Within DFT-PBE, Tl3PBr6 [Fm-3m] (at 1 GPa) is found to have a V/N of 34.3 Å³ per atom.
ordered Sn0.5Ge0.5O [P4/nmm] (biaxially strained by +0.75% in the (001) plane) was studied in rVV10, where its energy difference ΔE with respect to the unstrained lattice equals 0.985 meV atom⁻¹ and its mean in-plane stress σ∥ (positive = tensile) equals 1.244 GPa.
TiNbRu2 [Fm-3m] was studied in DFT-PBEsol (remark: doubtful), where its D(E) averaged from about 0.2 eV below to about 0.2 eV above EF equals 0.837 states/eV per atom.
Within DFT-PBE, ordered Ga0.5Al0.5Sb [R3m] is found to have a V/N of 30.1 Å³ per atom.
In2AlAs3 [P-3m1] was studied in DFT-PBEsol, where its minimum optical phonon frequency ω_min at the Γ point (imaginary modes negative) equals 52.80 cm^-1.
ordered Ge0.25Si0.75O2 [Pmmm] was studied in DFT-PBEsol, where its maximum first-shell bond length around oxygen equals 1.892 Å.
ScPb2VO6 [Amm2] was studied in DFT (LDA), where its electron effective mass equals 1.44 m_e.
Within DFT-PBEsol, Ti2NbCo4Al5 [Pm] (biaxially strained by -2.25% in the (100) plane) is found to have a V/N of 13.1 Å³ per atom.